DFT results

When the reaction O-H* + MoO2Cl2 → O-MoO2Cl* + HCl at a full inhibitor layer of 3-hexyne (bound by hexyne + H* → C6H11*; 2.5 per nm²) on a-HfO2 (6.7 OH/nm²) (A = 1.19 nm², P = 10 Pa) is calculated with transition-state theory on HSE06-D3(BJ)//r²SCAN+rVV10 (remark: not checked against measurements; an unconfirmed saddle; one patch of a glass that a learned potential made; with estimated vibrations), the Arrhenius activation energy referenced to the adsorbed state at 400 °C is 0.62 eV, the log k (base 10, k in s⁻¹) for the surface reaction from the adsorbed state at 400 °C is 7.2 and the log10 of the reactive sticking probability at 400 °C is -6.6. We ran ωB97M-V/SMD//B3LYP-D4 on the Si-Si bond oxidation step in aqueous H2O2 for Si(OH)2-Si on a (100)-like edge of a ten-atom cage cluster cut from bulk Si and terminated with H (microsolvated by 3 additional H2O, c(etchant) = 1 mol/L, oxidation in multiple steps) (remark: this method missed its lab check) and found that its maximum Gibbs energy rise from the reactants or any minimum to a later transition state at 25 °C is 82.2 kJ mol⁻¹, its log10 of the pseudo-first-order Eyring rate constant per bond in s⁻¹ at 25 °C and 1 mol/L etchant is -1.6 and its log10 of the bimolecular Eyring rate constant per bond (L mol⁻¹ s⁻¹, 25 °C, dilute limit) is -1.6. When the gas-phase reaction Hf(CH3O)3Cp + Si(OH)(NH2)3 → Hf(OSi(NH2)3)(CH3O)2Cp + CH3OH (second reactant: a molecular model of a silanol on nitride; surface modeled: silicon nitride) is calculated with r²SCAN-D4//ωB97X-D3(BJ) (remark: not checked against measurements), the ΔrH(298 K) is -19.1 kJ mol⁻¹. We ran rev-vdW-DF2 on the elementary step W(CH3)2* + O* → W(CH2)(CH3)* + OH* on W(110) and found that its C-H bond length in the transition state (breaking bond) is 1.69 Å, its H–O distance in the transition state, forming bond is 1.15 Å, its TS imaginary mode frequency with a frozen slab (absolute value) is 1002 cm^-1, its transition-state net Bader charge of the adsorbate is -1.48 e and its ZPE correction to Ea,fwd is -0.14 eV. We ran transition-state theory on rev-vdW-DF2//r²SCAN+rVV10 on the reaction MoCl5 → MoCl4* + Cl* (dissociative adsorption) on bare Ru(0001) surface (1.01 nm² simulation cell) (remark: r2SCAN+rVV10 missed its lab check on barriers) and found that its base-10 logarithm of the rate constant (s⁻¹) at 100 °C, with the adsorbed state as the initial state is 10.9, its base-10 logarithm of the rate constant (s⁻¹) at 200 °C, with the adsorbed state as the initial state is 11.4, its base-10 logarithm of the rate constant (s⁻¹) at 300 °C, with the adsorbed state as the initial state is 11.6 and its base-10 logarithm of the rate constant (s⁻¹) at 400 °C, with the adsorbed state as the initial state is 11.8. When an O vacancy near the interface of a HfO2 and SiO2 bilayer on Si(001), HfO2 outermost (in HfO2 (amorphous), distance 1.1 Å to the first SiO2–HfO2 boundary, interface 2, site with 3-fold hafnium coordination) is calculated with hybrid DFT (HSE06) (remark: one site in one model), the net magnetic moment (spin only) in charge state +1 is 1 μB, the d_min(Hf–Hf) across the vacancy, q = +1 is 3.40 Å and the largest Hirshfeld atomic magnetic moment, on Hf, in charge state +1 is 0.28 μB. When an O atom (bonded to 1 In, 1 Ga and 1 Zn; to 1 In and 2 Ga without the defect; 3.77 Å from the defect) at interstitial H (charge -1; as a hydroxyl; nearest metals Zn at 2.5 Å, Ga at 2.5 Å, Zn at 2.5 Å, In at 2.6 Å and In at 2.8 Å) in In-Ga-Zn oxide (amorphous, 3:1:1 metal atomic ratio) is calculated with DFT (r2SCAN) (remark: such values missed their lab check; a learned potential made the glass; it may ionize in a larger cell; metals trap two of the electrons, and in HSE06 such forms are almost never as stable as charge +1; includes a lasting rearrangement of the glass; the sign means little, as η is near 1), the ¹⁷O quadrupolar coupling constant C_Q is -4.01 MHz and the ηQ is 0.91. When parallel-stacked 3-layer MoSe2 with an AbA BcB AbA sequence (site letters run upward, cations lowercase and anions uppercase, doped between two symmetric gate electrodes, Fermi statistics at 300 K, nuclei fixed) is calculated with r²SCAN+rVV10 (remark: not checked against measurements), the fractional carrier population of layer 1 from the bottom at an n-type doping of 1×10¹³ cm⁻² is 0.32, the fractional carrier population of layer 2 from the bottom at an n-type doping of 1×10¹³ cm⁻² is 0.36, the fractional carrier population of layer 3 from the bottom at an n-type doping of 1×10¹³ cm⁻² is 0.32, the fractional carrier population of layer 1 from the bottom at an n-type doping of 3×10¹³ cm⁻² is 0.35, the fractional carrier population of layer 2 from the bottom at an n-type doping of 3×10¹³ cm⁻² is 0.29 and the fractional carrier population of layer 3 from the bottom at an n-type doping of 3×10¹³ cm⁻² is 0.35. We ran optB88-vdW//r²SCAN+rVV10 on tetrakis(dimethylamido)hafnium adsorbed on a full inhibitor layer of ethanol (bound by EtOH + OH* → C2H5O* + H2O; 4.7 per nm²) on a-Ta2O5 (4.7 OH/nm²) (1.27 nm² periodic slab model) (remark: not checked against measurements; one patch of a glass that a learned potential made; the slab has a lower form) and found that its ΔE_ads for the molecularly adsorbed state (negative = stable) is -1.47 eV. We ran transition-state theory on r²SCAN+rVV10 on the reaction Si-N + HF → Si-F + H-N of one molecule with one Si-N bond in silicon-rich amorphous SiN:H containing 13 at.% hydrogen (modeled as Si52N56H16) (at one 1.79 Å bond picked for a low product, with the attacked Si bonded to 3 N and 1 Si, and the leaving N to 3 Si at angles of 111° and 128° to the bond) (remark: not checked against measurements; the glass is a bond-switching model; may be several orders of magnitude too high; the highest of 2 saddles; no tunnelling or back reaction) and found that its decadic logarithm of the rate coefficient in s⁻¹ for a molecule in the site neighbouring the bond at 25 °C is 5.8 and its common logarithm of the rate per bond in s⁻¹ at sorption equilibrium with 1 bar of gas at 25 °C is 3.0. When a Zn atom (bonded to 4 O; 3.63 Å from the defect) at an O vacancy holding one H (charge +1; as H on metal; the missing O was bonded to 1 In, 2 Ga and 1 Zn; nearest metals Ga at 1.8 Å, Ga at 2.1 Å, In at 2.2 Å, Zn at 2.4 Å and Zn at 3.6 Å) in In-Ga-Zn oxide (amorphous, 1:2:1 metal atomic ratio) is calculated with DFT (r2SCAN) (remark: not checked against measurements; a learned potential made the glass; without the cell's charged background, about 0.2 eV higher per unit of positive charge; with the core hole its sign may differ), the initial-state Zn 1s core-level shift (CLS) from the mean Zn binding energy in the defect-free film is 0.37 eV and the change in the atom's initial-state Zn 1s binding energy on introducing the defect is 0.05 eV. We ran DFT (r2SCAN) on the 12 O atoms (those within 4 Å of the defect) at an O vacancy (charge 0; the missing O was bonded to 2 In and 3 Zn; nearest metals Zn at 1.7 Å, In at 2.0 Å, Zn at 2.2 Å, Zn at 2.6 Å and In at 2.6 Å) in amorphous In-Zn oxide (In:Zn = 1:1) (remark: not checked against measurements; a learned potential made the glass) and found that its mean O 1s ΔBE (initial state, same atoms, defective minus defect-free) is 0.05 eV. When an O atom (bonded to 2 Ga and 1 Zn at 1.81 to 2.02 Å) in a-Ga-Zn-O (cation ratio Ga:Zn = 5:1) (quenched sample no. 2, free of defects) is calculated with r²SCAN with semicore states (remark: such values missed their lab check; a learned potential made the glass), the ¹⁷O quadrupolar coupling constant C_Q is 6.20 MHz. We ran HSE06 on r²SCAN+rVV10 geometries on O-deficient t-HfO2 (P42/nmc) with 1.56% of O sites vacant and uncompensated (epitaxially matched to polar-phase (001) at 0% in-plane biaxial strain, oriented to minimize its own energy, Hf32O63 cell) (remark: not checked against measurements) and found that its theoretical Eg (counting any defect levels) is 2.65 eV. We ran r²SCAN+rVV10 on single Mg atom on freestanding 1T-TiS2 monolayer with one S vacancy in the top S layer (at its adsorption site for approach from above) and found that its QTAIM charge of Mg is 1.29 e, its Hirshfeld atomic spin moment, Mg is 0.18 μB, its total magnetic moment is 1.98 μB, its shortest Mg–S distance d_min is 2.43 Å and its shortest Mg–Ti distance d_min is 2.99 Å. When the etch reaction 1/2 Ga2O3(s) + 3 CF3COOH(g) → Ga(CF3COO)3(g) + 1.5 H2O(g) of bulk Ga2O3 crystal (C2/m) is calculated with RPBE//r²SCAN+rVV10 (remark: only r2SCAN+rVV10 has a lab check's verdict), the overall reaction energy, normalised to the number of atoms removed is 0.11 eV. When In-site C in bixbyite indium oxide (24d Wyckoff site, 6-fold oxygen coordination, average distance 2.19 Å, chemical potentials equal to those of the pure elements) is calculated with rev-vdW-DF2 with HSE06 band edges (remark: not checked against measurements), the midgap formation energy is 2.12 eV and the thermodynamically stable charge state at EF = E_VBM + Eg/2 is 1 e. We ran HSE06-D3(BJ)//r²SCAN+rVV10 with a ωB97M-V cluster correction on the reaction Si4H10(g) → Si2H5* + Si2H5* (dissociative adsorption) at two bonded surface atoms (bare Si and bare Si) on Si(110) surface with its remaining dangling bonds terminated by H (1.25 nm² simulation cell) (remark: r2SCAN+rVV10 missed its lab check on barriers; a lower path may exist; crowded by its periodic images) and found that its activation energy from the adsorbed state is 0.73 eV, its transition-state energy relative to the separated reactants is -0.14 eV, its activation energy for the back reaction is 2.65 eV and its overall kinetic barrier (largest cumulative energy climb between any state and a later one) is 0.73 eV. We ran r²SCAN-D4/SMD//B3LYP-D4 on the aqueous cleavage of the Si-N bond of SiF-NH at a corner of the cage Si4(NH)6, whose other corners bear H (a cluster model of silicon nitride) by water (helped by H3PO4) (3 further explicit waters, etchant at 1 mol/L, associative path) (remark: this method missed its lab check) and found that its relative Gibbs energy of the pre-reactive complex (25 °C, separated reactants as zero) is 9.0 kJ mol⁻¹, its Gibbs free energy of the first transition state (Si-O bond formation) relative to the separated reactants at 25 °C is 21.8 kJ mol⁻¹, its ΔG for forming the first intermediate, an adduct, from the separate reactants at 25 °C is -10.7 kJ mol⁻¹, its second-intermediate free energy referenced to the free reactants (adduct, 25 °C) is -26.2 kJ mol⁻¹, its Gibbs energy ΔG at 25 °C of the third intermediate (an adduct) referenced to infinitely separated reactants is -48.1 kJ mol⁻¹ and its Gibbs free energy change at 25 °C on going from the separated reactants to transition state 4 (breaking of the Si-N bond) is -43.5 kJ mol⁻¹. When the reaction Al(N(CH3)2)3Cl* → Al(N(CH3)2)2Cl* + N(CH3)2* on Al-terminated Al3Ti(110) is calculated with optB88-vdW//rev-vdW-DF2 (remark: the same calculation in rev-vdW-DF2 missed its lab check), the activation barrier relative to the adsorbed reactant is 0.51 eV. When the decomposition step of surface-bound cyclic C(CHCH)CHCHCHCH to cyclic C(CHC)CHCHCHCH plus adsorbed H on Mo(110) is calculated with r²SCAN+rVV10//rev-vdW-DF2 (remark: the same calculation in rev-vdW-DF2 missed its lab check), the activation barrier relative to the adsorbed reactant is 0.71 eV. We ran HISS on an interstitial W atom in α-gallium nitride (spin state with total moment 2 μB for defect charge +2 and 1 μB for defect charge +1, metastable form of the defect at charge +2) (remark: other motions may carry the capture; the carrier changes its orbital on the way; such barriers missed their lab check, and real ones can be far lower) and found that its ΔEb for h⁺ capture (Marcus), initial charge state +1 is 0.52 eV. When rock-salt GaN co-doped with 12.5 at.% Zn and 4.17 at.% Mo (cation basis) (zero pressure, one Ga40Zn6Mo2N48 SQS) is calculated with r²SCAN+rVV10, the CN_eff(N) is 5.7 and the d_mean(N), bond length is 2.105 Å. When a pair of neutral Se and Hf atoms in vacuum (most stable electronic state found, E = 0 for the dissociated atoms) is calculated with scalar-relativistic Hartree-Fock (remark: not checked against measurements; lacks spin-orbit coupling, which matters here), the interaction energy at a separation of 1 Å is 196.0 eV, the interaction energy at a separation of 1.1 Å is 126.3 eV, the interaction energy at a separation of 1.2 Å is 82.54 eV, the interaction energy at a separation of 1.3 Å is 54.55 eV, the interaction energy at a separation of 1.4 Å is 36.46 eV and the interaction energy at a separation of 1.5 Å is 23.36 eV.